Within DFT-PBEsol, diffusion of the pair of substitutional Sn and a vacancy on Al sites along the Σ5 (310)[001] symmetric tilt grain boundary in θ-CuAl2 (remark: not checked against measurements) is found to have a [001] migration barrier of 1.27 eV, a [1-30] migration barrier of 2.08 eV, a minimum migration barrier over directions, relative to the bulk value of 0.56 eV and a migration barrier in the easiest direction minus the bulk's, plus the segregation energy of -0.54 eV.

Silver vacancy (V(Ag)) diffusion in Ag (elemental silver) in Fm-3m (diffusion of the material's own atoms) was studied in PBEsol on r2SCAN geometries (remark: not checked against measurements), where its barrier to long-range 3D migration equals 0.70 eV.

La migration by the interstitial mechanism in WN in Pm-3m was studied in optB86b-vdW on r2SCAN geometries (remark: not checked against measurements; a lower resting form isn't counted; a structure wasn't relaxed in its final electronic state; a lower path may be missing), where its barrier to long-range 3D migration equals 5.57 eV and its solution energy at the highest saddle point, relative to bulk La equals 8.76 eV.

diffusion of the Ru self-interstitial along the coincidence interface of RuAl(110) with O-terminated α-quartz SiO2(0001) (10:6 coincidence cell, rotation angle 0°, SiO2 strained by 1.1% and -1%) was studied in DFT-r2SCAN (remark: this method missed its lab check; an idealized interface; the defect's lowest form includes an antisite, and might come apart; a path might leave an antisite behind; the host has moments that may be an artifact; not relaxed in its magnetic state; the interface was relaxed in a higher electronic state), where its [001] migration barrier equals 2.46 eV, its [1-10] migration barrier equals 2.46 eV, its minimum migration barrier over directions, relative to the bulk value equals 2.39 eV and its migration barrier in the easiest direction minus the bulk's, plus the segregation energy equals -1.91 eV.

Within PBEsol on r2SCAN geometries, gold diffusing interstitially in Ta4N3 in I4/mmm (vacancy-ordered B1 superstructure) (remark: not checked against measurements; a lower path may be missing) is found to have an in-plane migration barrier, (001) plane of 4.53 eV, an upper bound on the migration barrier for three-dimensional diffusion of 4.98 eV and a solution energy at the highest saddle point, relative to bulk Au of 10.39 eV.

Indium diffusing interstitially in cubic yttrium(III) oxide (path: the lowest for long-range travel, charge +1) was studied in DFT-PBEsol (remark: not checked against measurements), where its E_mig equals 0.91 eV, its migration volume (positive if pressure raises the barrier) equals 4.4 Å^3, its dE_m/dε for in-plane biaxial strain, (001) plane (ε > 0 in tension, min. over orientations) equals -100 meV/%, its biaxial strain sensitivity of the activation energy for migration, (001) plane, tension positive, signed maximum over orientations equals 25 meV/%, its (∂E_m/∂ε)_min over orientations, uniaxial stress along [110], tension positive equals -40 meV/% and its highest change in migration barrier per unit tensile strain over all orientations, uniaxial stress along [110] equals 35 meV/%.

Within DFT-HSE06, helium diffusing interstitially in Si2N2O (disilicon dinitride oxide) in Cmc21 (path: the lowest for long-range travel along one line, charge 0) (remark: not checked against measurements) is found to have an E_mig of 0.22 eV, a migration volume (positive if pressure raises the barrier) of 1.1 Å^3, a rate of change of the diffusion barrier with equibiaxial tensile strain in the (001) plane of -18 meV/% and a strain sensitivity of the diffusion (migration) barrier, ∂E_m/∂ε, uniaxial stress along [100], tension positive of 6 meV/%.

Within DFT-r2SCAN, osmium diffusing interstitially in TaSi2 (tantalum disilicide) in P6222 (remark: not checked against measurements) is found to have a migration barrier E_m (∥ [001]) of 2.14 eV, a barrier to long-range 3D migration of 2.17 eV and a solution energy at the highest saddle point, relative to bulk Os of 5.58 eV.